Calculated properties

At the r2SCAN meta-GGA level, tetragonal CuYOSe (space group P4/nmm, No. 129) (at 10 GPa) shows a static permittivity of 14.6.

At the r2SCAN meta-GGA level, Ba2CN2BrI (space group Cm) shows a static permittivity of 8.5.

According to DFT (PBEsol), orthorhombic SrO3 (space group Aea2, No. 41) (at 5 GPa) has a static permittivity of 8.9.

According to r2SCAN meta-GGA, cubic ThCdF6 (space group Fm-3m, No. 225) (on the lattice of CaThF6) has a static permittivity of 5.4.

According to r2SCAN+D3(BJ), tetragonal SrCsH2F (space group P4/mmm, No. 123) has a static permittivity of 13.8.

According to SG4, tetragonal ordered MgS0.8Te0.2 (space group I-4m2, No. 119) (-1% biaxial strain in the (001) plane) has a static permittivity of 7.1.

According to DFT (PBEsol), tetragonal K2PCl5 (space group I4mm, No. 107) has a static permittivity of 9.7.

At the DFT (PBEsol) level, Na2LaScSeS3 (space group Pm) (-1% biaxial strain in the (010) plane) shows a static permittivity of 17.4.

According to DFT (PBEsol), tetragonal GaRb4I5 (space group I4, No. 79) has a static permittivity of 8.6.

At the DFT (PBEsol) level, cubic ordered BaZr0.5Ti0.5O3 (space group Fm-3m, No. 225) shows a static permittivity of 115.7.

According to DFT (PBEsol), trigonal PdRb2F6 (space group P-3m1, No. 164) (at 5 GPa) has a static permittivity of 5.1.

According to DFT (PBEsol), rhombohedral lithium hydride (space group R3m, No. 160) has a static permittivity of 12.9. In the lab, LiH (Fm-3m) shows a static permittivity of 12.9 (298 K, 7Li isotope).

At the r2SCAN meta-GGA level, hexagonal ordered KSe0.5S0.5 (space group P63mc, No. 186) shows a static permittivity of 6.3.

According to DFT (PBEsol), SrZn2F6 (space group C2/m) has a static permittivity of 8.3.

At the DFT (PBEsol) level, PbTa2O6 (space group C2/m) shows a static permittivity of 25.8. Experimentally, PbTa2O6 (orthorhombic) has a static permittivity of 300 (ceramic, 298 K, small-signal, approximate).

According to DFT (PBEsol), monoclinic Mg2PbSeTe2 (space group Cm, No. 8) has a static permittivity of 9.9.